Simulation summary

According to HSE06 hybrid DFT, an arsenic-on-aluminum substitution (As_Al) in sapphire (aluminium oxide) (total magnetization (μB): 0 for q = +2, 1 for q = +1) (remark: one charge is never the lowest (negative U); from an extrapolated curve; such barriers missed their lab check, and real ones can be far lower) has a classical electron capture barrier at charge +2 from the configuration coordinate diagram of 0.54 eV. According to LAK on r²SCAN geometries, an O atom (bonded to 1 In, 1 Ga and 1 Zn; 3.54 Å from the defect) at an O vacancy holding one H (charge +1; as H on metal; the missing O was bonded to 1 In, 1 Ga and 1 Zn; nearest metals Ga at 2.1 Å, Zn at 2.1 Å, In at 2.7 Å, Ga at 2.7 Å and Zn at 3.1 Å) in a-InGaZnO (In:Ga:Zn = 1:4:1) (remark: such values missed their lab check; a learned potential made the glass; the sign means little, as η is near 1) has a ¹⁷O quadrupolar coupling constant C_Q of -4.93 MHz.